DFT results

MgHfO3 (R-3), Sb on Hf's site by the study of a defect in HSE06 (with r²SCAN's lattice and size correction) -> antimony donor binding energy below the conduction band edge with the HSE06 hybrid functional 2.54 eV, EA − E_VBM of the defect (HSE06) 4.27 eV, deepest defect level from the nearest band edge (HSE06) 2.54 eV